Computed values

With r2SCAN on HSE06 geometries, we obtain for O on As's site next to S on As's site in zinc-blende GaAs (F-43m) (charge +1, spin 1/2, about Cs symmetry, nucleus: As with 4 Ga at 2.45 to 2.47 Å, 10.12 Å from the atom with the most spin) (remark: this charge is never the stable one; rough, as it's sensitive to the k-mesh) an arsenic-75 quadrupolar coupling constant C_Q of -9.36 MHz.